DFT results

Formula; System; Functional; Remark; Result
amorphous InGaZnO4 (cooled at 270 K/ps); In atom (bonded to 6 O at 2.13 to 2.35 Å), defect-free, quenched sample 5; HSE06 on r2SCAN geometries; "such values missed their lab check, which had only other elements; a learned potential made the glass; the sign means little, as η is near 1"; C_Q (e²qQ/h) of ¹¹⁵In -99 MHz
CrB-type NiZr; relaxed using the r2SCAN functional, a the shortest axis and b the longest; HSE06 + Boltzmann transport with a constant mean free path; "the same calculation in r2SCAN missed its lab check; the lattice has imaginary phonons at 295 K in one or more functionals"; "Hall carrier density at 295 K from the absolute value of the average Hall coefficient 4.58 ×10²² cm⁻³; μ_H/λ at 295 K (mean free path λ in nm) 0.811 cm² V⁻¹ s⁻¹"